Computed values

[DFT-PBEsol] Ag3Au4In2 [C2/m] (remark: without LO-TO splitting): highest phonon wavenumber at q = 0 (without LO–TO splitting) = 147 cm⁻¹
[vdW-DF-cx] AuCuIn6La2 [Amm2]: formation energy per atom = -0.40 eV atom⁻¹
[DFT-HSE06] HfLi2O6Te [R3], neutral oxygen vacancy (V_O) (4-fold site), 70-atom cell, chemical potentials of the pure elements (remark: doubtful: it includes the strain energy of another functional's geometry): E_form = 3.04 eV
[MS-B86bl] TiMnRuAl [F-43m] (remark: doubtful: it includes the strain energy of another functional's geometry): formation energy per atom = -0.55 eV atom⁻¹